{"formula": "hydroxylated m-HfO2(001) at a bridging OH coverage of 7.6 nm⁻²", "case": "Cl atom (bonded to Mo) of intact adsorbed MoO2Cl2, coverage 0.95 per nm²", "xc": "r²SCAN ΔSCF on r²SCAN+rVV10 geometries", "remark": "its lab check passed, but had no case like this", "EB(Cl 2p3/2) (adsorbate-free surface E_vac = 0, calibrated to one experimental line) [eV]": 204.28}